When a surface Ir atom (bonded to 9 Ir, and to Cl of the adsorbate; 1.2 Å below the adsorbate-free surface's top heavy atom; one of 3 alike) beside reacted SiCl4 (split into Cl3Si (on Ir and O) and Cl (on Ir)) on p(2×2)-O/Ir(111) (0.25 ML, fcc hollow) (surface coverage 0.98 nm⁻²) is calculated with RPBE ΔSCF on r2SCAN+rVV10 geometries (remark: its lab check passed, but had no case like this; other products may be lower), the core-level Ir 4f7/2 binding energy (from the Fermi level, calibrated to one measured line) is 60.40 eV and the core-level Ir 4f7/2 binding-energy shift (relative to the substrate's own line) is -0.41 eV.